Calculated properties

Crystal & Space group & Case & Theory & Remark & Result \\
\hline
Ga$_{24}$Al$_{8}$AsN$_{27}$P$_{4}$ & No. 156 & - & DFT (LDA) & - & density of states within about 0.4 eV of the Fermi level 0.047 states/eV per atom \\
Sr4RuO6 & R-3c & - & DFT (PBEsol) & - & energy of formation -2.43 eV per atom \\
RuIr & Pmma & (001) surface, 18.8 Å film & DFT (PBEsol) & doubtful & density of states within about 0.2 eV of the Fermi level 1.069 states/eV per atom \\
MoSSe & No. 59 & freestanding sheet, 4 layers & HSE06+D3 & - & electron affinity 4.03 eV \\
D024 TiPt$_{3}$ & No. 194 & La-for-Ti substitution (site 2 of 2), 1 in 8 & DFT (r2SCAN) & - & substitution energy 0.94 eV \\
ZrTaAlC & P63mc & (10-10) surface, 8.2 Å film & hybrid DFT (HSE06) & - & work function 4.00 eV \\
rocksalt InP & No. 225 & Au-for-In substitution, 1 in 27 & DFT (r2SCAN) & doubtful & density of states within about 0.4 eV of the Fermi level 0.383 states/eV per atom \\
TaCo$_{8}$ & No. 139 & (101) slab, 9.6 Å film & PET-OMat-S (machine-learned potential) & - & surface energy 2.60 J/m² \\
RbAu2PSe4 & I222 & (010) surface, 12.0 Å film & DFT (PBEsol) & - & surface energy 0.11 J/m² \\
HfV$_{2}$P & No. 63 & neutral missing vanadium atom, 24-atom cell, from the pure elements & PET-OMat-S (machine-learned potential) & - & defect formation energy 2.59 eV \\
Co$_{2}$Pd$_{2}$Ni & No. 160 & (11$\bar{2}$0) slab, 6.5 Å film & hybrid DFT (HSE06) & doubtful: it includes the strain energy of another functional's geometry & surface energy 1.24 J/m² \\
Lu$_{2}$Si$_{2}$O$_{7}$ & No. 12 & Rh-for-Si substitution, 25% Rh & LAK & - & net spin moment of the cell 1 μB; largest spin moment on one atom 0.559 μB \\
Ta3Pd7Au2 & I4/mmm & W substituting for Ta (next to 12 Pd), 1 in 6 & DFT (r2SCAN) & - & density of states within about 0.4 eV of the Fermi level 0.516 states/eV per atom \\
NbW2Mo4 & I4mm & (100) surface, 7.9 Å film & hybrid DFT (HSE06) & - & work function 3.92 eV \\
Rb$_{2}$AgAuH$_{6}$ & No. 139 & (100) slab, 8.7 Å film & DFT (r2SCAN) & - & surface energy 0.19 J/m² \\
SnPt$_{3}$S$_{8}$ & No. 164 & - & r2SCAN+D3(BJ)-ATM+SOC & - & mean electron mass 0.49 electron masses \\
RhNiCuZn & No. 216 & (110) slab, 10.2 Å film & DFT (r2SCAN) & doubtful: the cells may be in different spin or electronic states, so their differences needn't come from the stated change & work function 4.91 eV \\
Mo2P & I4/mcm & - & DFT (PBEsol) & - & volume 13.8 Å³ per atom \\
Hf$_{2}$PdGe$_{2}$ & No. 127 & - & DFT (r2SCAN) & - & volume 17.4 Å³ per atom \\
TiNb$_{5}$Co$_{6}$ & No. 71 & - & PET-OMat-S (machine-learned potential) & - & bulk modulus 186 GPa \\
NaNiAsO$_{4}$ & No. 148 & H-for-O substitution (3-fold site), 1 in 24 & EV93 & - & net spin moment of the cell 11 μB; largest spin moment on one atom 1.620 μB \\
IrNi$_{4}$ & - & (100) surface slab, about 8 Å thick ({310} on the underlying cubic axes) & HISS & - & density of states within about 0.2 eV of the Fermi level 0.194 states/eV per atom; spin polarisation near the Fermi level -6.63 %; largest spin moment on one atom 1.115 μB \\
In$_{6}$P$_{4}$AsSb & No. 5 & neutral missing P atom (site 1 of 4), 36-atom cell, from the pure elements & hybrid DFT (HSE06) & doubtful: it includes the strain energy of another functional's geometry & defect formation energy 2.82 eV \\
Sc$_{2}$ZrO & No. 194 & - & DFT (r2SCAN) & - & volume 17.4 Å³ per atom \\